DFT results

Within G0W0@r2SCAN, trititanium aluminide (P6₃/mmc, no. 194) is found to have a hot-electron lifetime at 2 eV (G0W0) of 3.8 fs, a G0W0 electron inelastic scattering length at 2 eV of 0.9 nm, a G0W0 electron inelastic scattering length at 5 eV of 0.3 nm, a hot-hole lifetime at 2 eV (G0W0) of 2.6 fs and a G0W0 hole inelastic mean free path at 2 eV of 0.6 nm.
the ScRu₄Ga₃(2 1 1) surface (Im3̄m, no. 229) was studied in r2SCAN meta-GGA, where its E_surf equals 2.1 J m⁻².
the Er₃RuC₄(0 0 1) surface (Immm, no. 71) was studied in r2SCAN meta-GGA, where its workfunction equals 2.2 eV.
Zn₂SiS₄ (I4̄, no. 82) was studied in HSE06 hybrid DFT, where its calculated minimum direct band gap equals 3.96 eV, its mass density equals 3.35 g cm⁻³ and its energy above the convex hull of competing phases equals 42 meV/atom.
Within r2SCAN meta-GGA, Ba₂YF₇ (C2/c, no. 15) is found to have a mass density of 5.45 g cm⁻³, an energy above the convex hull of competing phases of 39 meV/atom and an atomization energy per atom of 5.73 eV atom⁻¹.
The (100) surface of Cu6ZnFe2Si3S12 (I-4) was studied in r2SCAN meta-GGA, where its E_surf equals 0.8 J m⁻².
Within r2SCAN meta-GGA, Fe₅Al₄ (I4/mmm, no. 139) is found to have a volume of 13 Å3/atom.
the Co₃Al₄(0001) surface (R3̄m, no. 166) was studied in r2SCAN meta-GGA, where its E_surf equals 1.8 J m⁻².
the alpha-BaZn₂As₂(0 1 1) surface was studied in r2SCAN meta-GGA, where its E_surf equals 0.7 J m⁻².
LaPdSiH (P4/nmm) was studied in r2SCAN meta-GGA, where its formation energy per atom equals -0.9 eV atom⁻¹.
Within r2SCAN meta-GGA, LaHfPd₆ (P4/mmm, no. 123) is found to have a volume of 17 Å3/atom.
Within r2SCAN meta-GGA, LuMoO4 (P-1) (window: 120 400) is found to have a dS/dΩ of the strongest Raman line within 120–400 cm⁻¹ of 451.9 10⁻⁹ per cm and steradian, a total Raman dS/dΩ (non-LO modes, 120–400 cm⁻¹) of 2341.6 10⁻⁹ per cm and steradian, an area of the dominant Raman band in the 120–400 cm⁻¹ window normalised to the whole-spectrum area of 10 % and a highest Γ-point phonon frequency without LO–TO splitting of 834 cm⁻¹.